DFT (r2SCAN) run on RhTa2Zr2 (space group I4/mmm) finished: mean Zr Bader volume = 14.9 Å^3, mean Ta Bader volume = 20.3 Å^3, mean Rh Bader volume = 22.9 Å^3
DFT (r2SCAN) run on Ru2WSc (space group P4/mmm) finished: N(E_F) including spin-orbit coupling = 0.75 per eV per atom, E_coh (SOC) = 6.23 eV per atom
r2SCAN+U+rVV10 run on MnLiKBr6 (space group P312) finished: basal-plane hole effective mass = 3.6 m_e, m*_h,∥c = 8.9 m_e
DFT (r2SCAN) run on MgCu2K3F9 (space group P4/mmm) finished: calculated full band gap of the gapped spin channel = 4.83 eV
DFT (r2SCAN) run on Mo2Rh2Pt5 (space group C2/m) finished: ρλ along the worst axis = 15.3 ×10⁻¹⁶ Ω m²
DFT (r2SCAN) run on PtMg8Ge2 (space group C2/m) finished: ρλ along the worst axis = 37.9 ×10⁻¹⁶ Ω m²
DFT (r2SCAN) run on PuBa2KO6 (space group P21/c) finished: electron density-of-states effective mass = 23 m_e, effective density of states at the conduction band edge at room temperature = 2.7e+21 cm^-3, ΔE to next CB (same spin) = 0.00 eV, spin splitting between the conduction band edges = 0.14 eV, m_h = 7.6 m_e, density of states effective mass of holes = 8.3 m_e
DFT (r2SCAN) run on Ba2TaN3 (space group Cmce) finished: average electron effective mass = 0.84 m_e